BaLa5P6 [C2/m]; r2SCAN+rVV10; average interband contribution to Im(ε) in the 800–2500 nm range: 5.9
L10 TiGa [P4/mmm]; r²SCAN; absorption cross section per unit volume of a small sphere in water from 400 to 700 nm: 14 μm²/μm³; absorption cross section per unit volume of a small sphere in water from 700 to 1350 nm: 6.5 μm²/μm³
Sc5GaSb3 [No. 62]; r²SCAN; Sc 3d orbital occupancy per atom: 1.9; normalized first moment of the occupied Sc 3d projected density of states about EF: -2.00 eV; Ga 4s orbital occupancy per atom: 1.3; normalized first moment of the occupied Ga 4s projected density of states about EF: -6.48 eV; Ga 4p orbital occupancy per atom: 2.7; normalized first moment of the occupied Ga 4p projected density of states about EF: -2.14 eV
Fe2AlGe [No. 225]; r²SCAN; avg. Bader charge (Fe): -0.84 e; avg. Bader charge (Al): 1.99 e; avg. Bader charge (Ge): -0.31 e
Na2MgPuCl8 [P2/m]; r2SCAN+rVV10; absolute local spin moment on Pu including SOC: 3.66 μ_B; total spin magnetization with SOC: 3.84 μB per formula unit
MgCdS2 [Pmn21]; r²SCAN; nearest-neighbour bond length d(Mg–S): 2.44 Å; nearest-neighbour bond length d(Cd–S): 2.47 Å
Na3CeNp2S6 [No. 12]; r2SCAN shifted to the HSE06 gap; calculated onset energy in excess of the band gap Eg: 0.18 eV; direct absorption onset at α = 10 μm⁻¹: 2.58 eV; α_direct at λ = 589 nm: 1.1 per μm; theoretical maximum power conversion efficiency of a 0.5 μm thick solar cell from direct absorption: 18.8 %
TaMoFe4 [F-43m]; r²SCAN; reflectance at 450 nm: 60 %; reflectance at 550 nm: 60 %; reflectance at 633 nm: 60 %; reflectance at 650 nm: 60 %
Ca2Sc3Bi4 [P21/c]; r2SCAN+rVV10; net magnetic moment μ: 0.11 μB per atom
Y2RhIr4Ge3 [P-4m2]; r²SCAN; real part ε1 of the complex permittivity for 633 nm light: 0.41; imaginary part of the dielectric function at 633 nm: 20
BaBi15Ti12O48 [No. 1]; r²SCAN; DOS effective mass md* of the conduction band: 5.0 m₀; effective density of states at the conduction band edge at 300 K: 2.8e+20 per cm³; energy difference from the first conduction band to the next with the same spin: 2.34 eV; effective mass of holes: 3.0 m₀; hole DOS effective mass: 2.9 m₀; hole effective density of states (Nv) at 300 K: 1.2e+20 per cm³
Pd4AuIn [No. 12]; r²SCAN; Fermi-level DOS projected onto Pd 4d orbitals (per eV per Pd atom): 0.34; Fermi-level DOS projected onto Au 5d orbitals (per eV per Au atom): 0.12; Fermi-level DOS projected onto In 5s orbitals (per eV per In atom): 0.11; Fermi-level DOS projected onto In 5p orbitals (per eV per In atom): 0.28